Computed values

| formula | system | method | remark | molecular adsorption energy (negative if bound) [eV] |
|---|---|---|---|---|
| a-HfO₂ with a surface OH coverage of 6.7 per nm² | bis(tert-butylimido)bis(dimethylamido)molybdenum adsorbed, in-plane cell area 2.39 nm² | HSE06-D3(BJ)//r2SCAN+rVV10 | not checked against measurements; one patch of a glass that a learned potential made | -1.81 |
| a-SiO₂ with a surface OH coverage of 4.1 per nm² | Mo(CO)6 adsorbed on a full inhibitor layer of (dimethylamino)dimethyl(octyl)silane (bound by SiMe2(nOct)(NMe2) + H* → SiC10H23* + C2H7N; 2.8 per nm²), less one molecule per cell,, in-plane cell area 1.45 nm² | r2SCAN+rVV10 | not checked against measurements; a better pose may have been missed; one patch of a glass that a learned potential made; the reference layer relaxed to a lower form; the slab has a lower form | -0.52 |
| H-terminated Ge(100)-(2×1), one H per surface dimer atom | RuO4 adsorbed, in-plane cell area 1.28 nm² | rev-vdW-DF2//r2SCAN+rVV10 | not checked against measurements; an electron probably moves on adsorption | -0.50 |
| pristine Cu(100) | tricarbonyl(trimethylenemethane)ruthenium adsorbed on a full inhibitor layer of butanethiol (bound by BuSH → C4H9S* + ½ H2; 5.9 per nm²), in-plane cell area 1.01 nm² | optB88-vdW//r2SCAN+rVV10 | not checked against measurements | -0.48 |
| uncovered cubic TaN(100) in a distorted form | tetrakis(dimethylamido)hafnium adsorbed on a full inhibitor layer of (dimethylamino)trimethylsilane (bound by SiMe3(NMe2) → SiC5H14N* + ½ H2; 1.9 per nm²), less one molecule per cell,, in-plane cell area 1.54 nm² | rev-vdW-DF2//r2SCAN+rVV10 | not checked against measurements; its electronic state is in doubt; the ideal slab's distortion is peculiar to this cell | -1.07 |
| pristine Co(0001) | HfCl4 adsorbed on a full inhibitor layer of trimethoxy(propyl)silane (bound by Si(nPr)(OMe)3 → SiC6H15O3* + ½ H2; 1.4 per nm²), less one molecule per cell,, in-plane cell area 1.47 nm² | rev-vdW-DF2//r2SCAN+rVV10 | not checked against measurements; the inhibitors move aside, over an unknown barrier | -2.11 |
| bare W(110) | tetrakis(dimethylamido)hafnium adsorbed on a full inhibitor layer of (dimethylamino)dimethyl(octyl)silane (bound by SiMe2(nOct)(NMe2) → SiC11H26N* + CH3*; 1.3 per nm²), less one molecule per cell,, 1.48 nm² cell | rev-vdW-DF2//r2SCAN+rVV10 | not checked against measurements | -1.00 |
| TiN(111) capped by 1 ML O in the next-layer N positions, with one in three O bearing H | bis(acetylacetonato)dicarbonylruthenium adsorbed, in-plane cell area 1.62 nm² | r2SCAN+rVV10 | not checked against measurements | -1.07 |